{"formula": "freestanding ZrO₂ membrane with (111) faces and 6 cation layers, derived from the polar oIII polymorph (Pca2_1)", "case": "c-polarized, +P face with 1 extra OH⁻ and −P face with 1 extra H⁺, doped 2 Al for Zr with 1 O vacancy per 46 Å² cell, dopants at the −P surface", "xc": "r2SCAN on r2SCAN+rVV10 geometries", "remark": "not checked against measurements; includes a lasting rearrangement of the host; sensitive to the arrangement of H", "change on doping in the vacuum-level step (polarization's positive face minus polarization's negative face) [eV]": -0.91}
{"formula": "freestanding ZrO₂ membrane with (111) faces and 6 cation layers, derived from the polar oIII polymorph (Pca2_1)", "case": "polar axis c, with 1 × (OH⁻ added on the positive face and H⁺ added on the negative face), doped with 1 Ge for Zr per 46 Å² cell, dopants in the outermost cation layer at the polarization's negative face", "xc": "LDA on r2SCAN+rVV10 geometries", "remark": "not checked against measurements; includes a lasting rearrangement of the host; sensitive to the arrangement of H", "change on doping in the vacuum-level step (polarization's positive face minus polarization's negative face) [eV]": -0.19}
{"formula": "a free-standing (001) film of 6 cation layers cut from polar orthorhombic (Pca21) ZrO2", "case": "polar axis c, 1×2 cell, with 2 × (OH⁻ added on the positive face and H⁺ added on the negative face), doped with 2 Sm for Zr and 1 O vacancy per 53 Å² cell, dopants in the outermost cation layer at the polarization's negative face", "xc": "LDA on r2SCAN+rVV10 geometries", "remark": "not checked against measurements; sensitive to the arrangement of H", "change on doping in the vacuum-level step (polarization's positive face minus polarization's negative face) [eV]": -0.13}
{"formula": "freestanding HfO₂ membrane with (001) faces and 6 cation layers, derived from the polar oIII polymorph (Pca2_1)", "case": "polar axis along c, 1×2 supercell (52 Å²) with 2 OH⁻ adsorbed on the positive surface and 2 H⁺ on the negative surface, 1 Ca substituting for Hf and 1 oxygen vacancy, dopants in the outermost cation layer of the negative polar surface", "xc": "LDA on r2SCAN+rVV10 geometries", "remark": "not checked against measurements; sensitive to the arrangement of H", "change on doping in the vacuum-level step (polarization's positive face minus polarization's negative face) [eV]": -0.94}
{"formula": "a free-standing (001) film of 6 cation layers cut from polar orthorhombic (Pca21) Hf0.5Zr0.5O2", "case": "polar axis c, Hf and Zr in alternate planes, 1×2 cell, with 2 × (OH⁻ added on the positive face and H⁺ added on the negative face), doped with 2 Dy for Hf and 1 O vacancy per 53 Å² cell, dopants in the outermost cation layer at the polarization's negative face", "xc": "r2SCAN+rVV10", "remark": "not checked against measurements; includes a lasting rearrangement of the host; sensitive to the arrangement of H", "change on doping in the vacuum-level step (polarization's positive face minus polarization's negative face) [eV]": -0.77}
{"formula": "a free-standing (001) film of 6 cation layers cut from polar orthorhombic (Pca21) ZrO2", "case": "polar axis c, 1×2 cell, with 2 × (OH⁻ added on the positive face and H⁺ added on the negative face), doped with 2 Nd for Zr and 1 O vacancy per 53 Å² cell, dopants in the outermost cation layer at the polarization's positive face", "xc": "LDA on r2SCAN+rVV10 geometries", "remark": "not checked against measurements; includes a lasting rearrangement of the host; sensitive to the arrangement of H", "change on doping in the vacuum-level step (polarization's positive face minus polarization's negative face) [eV]": -0.31}
{"formula": "unsupported w-ZnO(0001) film (P6_3mc, 7 cation layers)", "case": "2×2 cell, with 2 × (OH⁻ added on the positive face and H⁺ added on the negative face), doped with 2 N for O and 1 O vacancy per 36 Å² cell, dopants in the middle layers", "xc": "LDA on r2SCAN+rVV10 geometries", "remark": "not checked against measurements; unsure, as the film's gap is nearly or fully closed in r2SCAN+rVV10; sensitive to the arrangement of H; its sign can depend on which middle layer the dopants took", "change on doping in the vacuum-level step (polarization's positive face minus polarization's negative face) [eV]": 0.06}